Simulation summary

Within DFT (r2SCAN), Pt4CuAl3 [Pmmm] is found to have a density of 13.67 g/cm3, an average nearest-neighbor distance ⟨d_NN⟩ of 2.630 angstrom, a unit-cell edge length a of 3.549 angstrom, a cell parameter along the b axis of 3.983 angstrom, a c-axis lattice parameter of 7.948 angstrom and an average bond length from Pt to its 8 closest atoms of 2.667 angstrom.
PNBrCl [Cm] (superlattice period 2 + 2) was studied in rev-vdW-DF2, where its formation energy per atom equals -0.57 eV/atom.